First-principles data

NbN (space group P-6m2), O migration by the interstitial mechanism, at the highest saddle for diffusion in three dimensions, O next to 1 N and 2 Nb by r²SCAN → lower vibrational energy ħω of O perpendicular to the migration path (host atoms fixed) 64 meV, energy ħω of the higher of the two O modes transverse to the diffusion path (frozen lattice) 85 meV